| Crystal | Space group | Case | Functional | Remark | Result |
|---|---|---|---|---|---|
| BeN$_4$Si$_2$Zn | I$\bar{4}$ | lithium substitutional on beryllium | r²SCAN with HSE06 band edges | further charges may be stable | (-1/0) CTL above the VBM 0.94 eV; (-1/0) CTL below the CBM 3.84 eV |
| AgGaS$_4$Si | I$\bar{4}$ | vacancy on the gallium sublattice | r²SCAN with HSE06 band edges | further charges may be stable | (-2/-1) CTL above the VBM 1.49 eV; (-2/-1) CTL below the CBM 2.07 eV; (-3/-2) CTL above the VBM 2.08 eV; (-3/-2) CTL below the CBM 1.47 eV |
| chalcopyrite AlCuTe$_2$ | - | nitrogen substitutional on tellurium | HSE | - | (-1/0) CTL above the VBM 0.06 eV; (-1/0) CTL below the CBM 2.21 eV |
| Cd$_2$P$_4$SiSn | I$\bar{4}$ | vacancy on the cadmium sublattice, site 2c at 0 0.5 0.25 | DD-RSH-CAM | - | (-2/-1) CTL above the VBM 0.73 eV; (-2/-1) CTL below the CBM 1.25 eV |
| Er3CuSnS7 | P63 | Al on Sn's site | r²SCAN with HSE06 band edges | further charges may be stable; 4f levels left out | (-1/0) CTL above the VBM 0.46 eV; (-1/0) CTL below the CBM 2.02 eV |
| Rb2Mg5As4 | Cmcm | Se on As's site, site 8f at 0 0.27 0.1 | r²SCAN+rVV10 with HSE06 band edges | - | (0/+1) CTL above the VBM 2.09 eV; (0/+1) CTL below the CBM 0.02 eV |
| AlCu$_2$InS$_4$ | I$\bar{4}$2m | nitrogen substitutional on sulfur | HSE | further charges may be stable | (-1/0) CTL above the VBM 0.64 eV; (-1/0) CTL below the CBM 1.12 eV |
| BiO$_6$VZn$_2$ | P$\bar{1}$ | hydrogen interstitial | r²SCAN with HSE06 band edges | - | (0/+1) CTL above the VBM 3.09 eV; (0/+1) CTL below the CBM 0.96 eV |
| Sr3SnAs4 | Pnma | Sn vacancy | r²SCAN+rVV10 with HSE06 band edges | further charges may be stable | (0/+2) CTL above the VBM 0.05 eV; (0/+2) CTL below the CBM 1.10 eV; (-2/0) CTL above the VBM 0.80 eV; (-2/0) CTL below the CBM 0.34 eV |
| kyanite-type Al2GeO5 | P-1 | Al vacancy, site 2i at 0.04 0.32 0.3 | HSE | - | (-3/-2) CTL above the VBM 2.63 eV; (-3/-2) CTL below the CBM 3.41 eV |
| NdS$_2$Tl | R$\bar{3}$m | vacancy on the sulfur sublattice | r²SCAN+rVV10 with HSE06 band edges | 4f levels left out | (+1/+2) CTL above the VBM 0.95 eV; (+1/+2) CTL below the CBM 1.21 eV; (0/+1) CTL above the VBM 1.34 eV; (0/+1) CTL below the CBM 0.82 eV |
| monoclinic ZrO2 | P21/c | Al on Zr's site next to N on O's site | PBE0 | the host may rearrange around Al_Zr–N_O(0) | (0/+2) CTL above the VBM 2.82 eV; (-2/0) CTL above the VBM 2.91 eV |
| Y3Cu3Sb4 | I-43d | Y on Cu's site | r²SCAN with HSE06 band edges | further charges may be stable | (+1/+2) CTL above the VBM 0.48 eV; (+1/+2) CTL below the CBM 0.15 eV |
| BiRuSe | P2$_1$/c | antimony substitutional on selenium | r²SCAN with HSE06 band edges | - | (-1/0) CTL above the VBM 0.01 eV; (-1/0) CTL below the CBM 0.94 eV |
| 4H-CSi | P6$_3$mc | fluorine interstitial paired with antisite silicon on the carbon sublattice | r²SCAN | - | (+1/+3) CTL above the VBM 0.20 eV; (-1/+1) CTL above the VBM 1.14 eV |
| BiCu$_2$LaO$_2$Se$_2$ | P4mm | hydrogen interstitial | HSE | - | (0/+1) CTL above the VBM 1.01 eV; (0/+1) CTL below the CBM 0.00 eV |